Simulation summary

crystal; symmetry; system; method; surface energy per unit area [J/m²]
Sn3(P2O7)2; P21/c; (11-1) face; DFT-r2SCAN; 0.27
DyPd7Au4; P-1; (-121) face; RPBE; 0.89
Li3RhH4; Cmcm; (021) face; DFT-r2SCAN; 0.54
K2Si; R-3m; (0001) face; r²SCAN+rVV10; 0.22
Mo6Fe7 mu phase; -; (10-14) face; DFT-r2SCAN; 2.84
AgInSnS4; Imma; (110) surface; r²SCAN+rVV10; 0.56
Ta6Nb; R-3; (32-51) surface; r²SCAN+rVV10; 3.06
Cd8Al8Sb7AsTe8; P1; (13-4) surface; DFT-r2SCAN; 0.42